Simulation summary

- α-cristobalite SiO2(101) with 4.9 single silanols per nm², Si atom (in Cl4HOSi2; bonded to 3 Cl and Si) of the adsorbed product of the step O-Si(SiCl3)Cl2* + H2O → O-Si(SiCl3)Cl(OH)* + HCl (earlier: Si2Cl6 binds at O-H and loses Cl as HCl; SiCl3 = trichlorosilyl), coverage 0.61 per nm²: PBEsol ΔSCF on r2SCAN+rVV10 geometries (remark: its lab check passed, but had no case like this; the product may have lower forms) core-level Si 2p3/2 binding energy (from the vacuum level of the adsorbate-free surface, calibrated to one measured line) 108.61 eV, core-level Si 2p3/2 binding-energy shift (relative to the substrate's own line) 0.20 eV
- low-density amorphous structure of InGaZnO4 at 5.53 grams per cubic centimetre, O atom (bonded to 2 In and 1 Ga; 2.97 Å from the defect) at interstitial H (charge -1; as a hydroxyl; nearest metals Zn at 2.6 Å, In at 2.8 Å, Ga at 2.9 Å, Ga at 2.9 Å and In at 3.1 Å): HSE06 on r2SCAN geometries (remark: such values missed their lab check; a learned potential made the glass; it may ionize in a larger cell; metals trap two of the electrons, and in HSE06 such forms are almost never as stable as charge +1) quadrupole coupling C_Q of ¹⁷O 4.98 MHz